Relaxed structures from a DFT study of an ordered monolayer of the phosphonic acid C6H2F5O3P (R-PO(OH)2 → RPO3H* + H*, R = pentafluorophenyl, H* on a surface anion) on bare rutile SnO2(110)

They can include metastable forms, forms that only their symmetry keeps from distorting, and reference structures, such as a clean host or a free molecule. Many lattices were held, and may come from another functional. Learned potentials proposed many of the starting structures, and made any amorphous part.

A slab (12 C, 10 F, 4 H, 86 O, 2 P and 40 Sn atoms), relaxed in rev-vdW-DF2 with the first 60 atoms held:
154
Lattice="-14.3298 -1.8329 0 1.2239 -7.3316 0 0 0 42" pbc="T T F"
O -3.322 -6.416 1
O -12.409 -4.583 1
O -0.701 -4.583 1
O -9.788 -2.75 1
O -7.167 -0.917 1
Sn -4.632 -7.332 2.164
Sn -2.011 -5.499 2.164
Sn -11.099 -3.666 2.164
Sn 0.61 -3.666 2.164
Sn -8.477 -1.833 2.164
O -8.462 -7.437 2.286
O -12.511 -7.227 2.285
O -0.803 -7.227 2.285
O -5.841 -5.604 2.286
O -9.89 -5.394 2.285
O -3.22 -3.771 2.286
O -7.269 -3.561 2.285
O -12.307 -1.938 2.286
O -0.599 -1.938 2.286
O -4.648 -1.729 2.285
Sn -10.487 -7.332 2.57
Sn -7.866 -5.499 2.57
Sn -5.245 -3.666 2.57
Sn -2.623 -1.833 2.57
Sn -0.002 0 2.57
O -3.322 -6.416 3.616
O -12.409 -4.583 3.616
O -0.701 -4.583 3.616
O -9.788 -2.75 3.616
O -7.167 -0.917 3.616
O -10.487 -7.331 4.556
O -7.866 -5.498 4.556
O -5.245 -3.666 4.556
O -2.624 -1.833 4.556
O -0.003 0 4.556
Sn -3.322 -6.415 5.634
Sn -12.41 -4.582 5.634
Sn -0.701 -4.582 5.634
Sn -9.788 -2.749 5.634
Sn -7.167 -0.916 5.634
O -8.007 -8.088 5.744
O -12.967 -6.576 5.745
O -1.258 -6.576 5.745
O -5.386 -6.255 5.744
O -10.346 -4.743 5.745
O -2.765 -4.422 5.744
O -7.725 -2.91 5.745
O -11.852 -2.589 5.744
O -0.144 -2.589 5.744
O -5.103 -1.077 5.745
Sn -11.798 -8.248 5.898
Sn -9.176 -6.415 5.898
Sn -6.555 -4.582 5.898
Sn -3.934 -2.749 5.898
Sn -1.313 -0.916 5.898
O -10.487 -7.332 7.166
O -7.866 -5.499 7.166
O -5.245 -3.666 7.166
O -2.623 -1.833 7.166
O -0.002 0 7.166
O -3.299 -6.406 7.777
O -12.407 -4.573 7.777
O -0.719 -4.585 7.784
O -9.812 -2.756 7.767
O -7.158 -0.918 7.755
Sn -8.493 -1.839 9.045
Sn -4.615 -7.323 9.059
Sn -11.101 -3.662 9.135
Sn 0.607 -3.668 9.085
O -8.426 -7.48 9.167
O -12.536 -7.184 9.209
O -0.839 -7.182 9.183
O -5.804 -5.653 9.165
Sn -2.014 -5.5 9.151
O -9.919 -5.34 9.182
O -3.202 -3.819 9.23
O -7.304 -3.51 9.165
O -12.272 -1.974 9.213
O -0.575 -1.982 9.191
Sn -2.627 -1.833 9.244
O -4.688 -1.693 9.211
Sn -0.004 -0.001 9.244
Sn -10.478 -7.321 9.257
Sn -7.864 -5.495 9.261
Sn -5.258 -3.677 9.259
O -5.948 -8.241 10.38
O -12.436 -4.585 10.44
O -3.352 -6.447 10.48
O -0.686 -4.575 10.461
O -9.745 -2.731 10.457
O -10.428 -7.29 11.322
O 1.197 -7.332 11.299
O -7.803 -5.529 11.302
O -5.342 -3.686 11.338
O -2.639 -1.815 11.301
Sn -5.958 -8.23 12.374
O -10.347 -4.738 12.42
O -2.776 -4.442 12.439
O -11.85 -2.561 12.408
O -1.242 -6.608 12.477
Sn -12.402 -4.565 12.519
Sn -0.698 -4.604 12.547
Sn -11.789 -8.218 12.552
O -12.974 -6.549 12.582
Sn -3.297 -6.44 12.598
Sn -9.786 -2.762 12.563
Sn -3.962 -2.773 12.556
O -0.143 -2.609 12.618
O -7.972 -8.1 12.675
Sn -9.134 -6.369 12.713
O -5.369 -6.308 12.743
O -7.706 -2.842 12.713
O -5.155 -1.083 12.655
Sn -1.302 -0.938 12.651
Sn -6.602 -4.615 12.771
O -13.089 -9.109 13.931
O -2.695 -1.83 13.919
O -10.554 -7.304 13.966
O -7.91 -5.468 14.009
O -5.222 -3.614 13.985
O -0.922 -4.728 14.6
O -12.213 -4.374 14.555
O -10.091 -2.864 14.606
O -3.032 -6.246 14.665
H -2.595 -2.442 14.724
H -13.781 -2.086 14.737
H -10.441 -7.916 14.756
H -4.634 -3.919 14.757
P -2.263 -5.059 15.336
P -11.422 -3.259 15.314
O -3.148 -3.834 15.495
O -12.289 -2.045 15.606
F -0.708 -7.559 15.999
F -8.597 -3.564 16.715
C -10.927 -4.14 16.82
C -1.713 -5.625 16.967
C -0.953 -6.795 17.09
F -13.203 -4.794 17.142
C -9.607 -4.257 17.276
C -11.904 -4.875 17.508
C -1.908 -4.881 18.141
F -2.606 -3.729 18.145
C -0.41 -7.222 18.296
C -9.272 -5.099 18.338
F -0.899 -1.017 18.359
C -11.59 -5.717 18.567
F -7.993 -5.198 18.752
C -10.264 -5.837 18.979
F -12.555 -6.418 19.2
C -0.623 -6.458 19.443
C -1.375 -5.288 19.364
F -9.947 -6.653 19.998
F -1.566 -4.544 20.469
F -0.091 -6.84 20.613
